Calculated properties

formula & symmetry & system & method & remark & result \\
\hline
zinc blende SiGe & - & Co at an interstitial site (Co$_{\mathrm{i}}$), an ordered alloy, charge 0, spin 3/2, about Td symmetry, nucleus: Co with 4 Si at 2.44 to 2.45 Å and 6 Ge at 2.80 to 2.81 Å, part of the defect and with the most spin & HSE06 & - & net spin on the atom (in its Voronoi cell) 1.964 electrons; net s spin on the atom (in its PAW sphere) 0.082 electrons; net p spin on the atom (in its PAW sphere) 0.014 electrons; net d spin on the atom (in its PAW sphere) 1.840 electrons \\
germanium & - & defect pair of O at an interstitial site and a substitutional N atom (O$_{\mathrm{i}}$–N$_{\mathrm{Ge}}$), at the measured lattice, charge 0, spin 1/2, about C1 symmetry, nucleus: Ge with 3 Ge at 2.45 Å, with the most spin & DD-PBE0 on HSE06 geometries & - & net spin on the atom (in its Voronoi cell) 0.399 electrons \\
alpha-quartz silica & - & defect pair of a substitutional Ga impurity at the Si site and a substitutional Al impurity at the Si site (Ga$_{\mathrm{Si}}$–Al$_{\mathrm{Si}}$), charge -1, spin 1/2, about C1 symmetry, nucleus: Si with 4 O at 1.58 to 1.62 Å, 3.4 Å from the atom with the most spin & PBEsol on HSE06 geometries & - & net spin on the atom (in its Voronoi cell) 0.000 electrons \\
3C-silicon carbide & No. 216 & antisite Si on the C sublattice (Si$_{\mathrm{C}}$), 3C polytype, charge +1, spin 1/2, about Cs symmetry, nucleus: Si with 3 C at 1.87 to 1.88 Å and 1 Si at 2.16 Å, 2.16 Å from the atom with the most spin & PBEsol on HSE06 geometries & - & net spin on the atom (in its Voronoi cell) 0.008 electrons \\
ZrSiO4 & I41/amd & F on O's site next to P on Si's site, charge +1, spin 1/2, about Cs symmetry, nucleus: Si with 4 O at 1.63 to 1.65 Å, 2.72 Å from the atom with the most spin & PBEsol on HSE06 geometries & this charge is never the stable one & net spin on the atom (in its Voronoi cell) 0.023 electrons \\
silicon & - & defect pair of Ni at an interstitial site and a substitutional Zn atom (Ni$_{\mathrm{i}}$–Zn$_{\mathrm{Si}}$), charge 0, spin 1, about C3v symmetry, nucleus: Ni with 1 Zn at 2.30 Å and 6 Si at 2.48 to 2.59 Å, part of the defect and with the most spin & PBEsol on HSE06 geometries & the ground state is unsure & net spin on the atom (in its Voronoi cell) 0.464 electrons \\
tetragonal hafnium silicate & No. 141 & substitutional Mn impurity at the Hf site (Mn$_{\mathrm{Hf}}$), charge 0, spin 3/2, about C2v symmetry, nucleus: Si with 4 O at 1.63 to 1.64 Å, 3.68 Å from the atom with the most spin, mean of 2 alike & r²SCAN on HSE06 geometries & - & net spin on the atom (in its Voronoi cell) 0.004 electrons \\
monoclinic hafnia & No. 14 & defect pair of Li at an interstitial site and a substitutional Ba impurity at the Hf site (Li$_{\mathrm{i}}$–Ba$_{\mathrm{Hf}}$), charge 0, spin 1/2, about C1 symmetry, nucleus: Hf with 7 O at 1.96 to 2.30 Å, 2.3 Å from the atom with the most spin & PBEsol on HSE06 geometries & this charge is never the stable one & net spin on the atom (in its Voronoi cell) -0.009 electrons \\
cubic Y2O3 & Ia-3 & Sb on Y's site, charge +1, spin 1/2, on the Y site with 6 O at a mean 2.28 Å, about C3 symmetry, nucleus: Y with 6 O at 2.23 to 2.40 Å, 3.52 Å from the atom with the most spin, mean of 3 alike & DD-PBE0 on HSE06 geometries & this charge is never the stable one & net spin on the atom (in its Voronoi cell) 0.005 electrons \\
gallium arsenide & - & substitutional Pd impurity at the Ga site (Pd$_{\mathrm{Ga}}$), charge 0, spin 3/2, about Td symmetry, nucleus: Pd with 4 As at 2.45 to 2.46 Å, part of the defect and with the most spin & PBEsol on HSE06 geometries & the ground state is unsure & net spin on the atom (in its Voronoi cell) 0.743 electrons \\
gallium nitride & - & defect pair of a native N interstitial and a substitutional Ge impurity at the Ga site (N$_{\mathrm{i}}$–Ge$_{\mathrm{Ga}}$), charge +1, spin 1/2, about C1 symmetry, nucleus: Ge with 4 N at 1.80 to 1.88 Å, part of the defect, 2.66 Å from the atom with the most spin & r²SCAN on HSE06 geometries & - & net spin on the atom (in its Voronoi cell) 0.021 electrons \\
C & Fd-3m & Tc on C's site, charge +1, spin 1, about Td symmetry, nucleus: C with 4 C at 1.54 Å, 3.57 Å from the atom with the most spin, mean of 6 alike & r²SCAN on HSE06 geometries & - & net spin on the atom (in its Voronoi cell) 0.000 electrons \\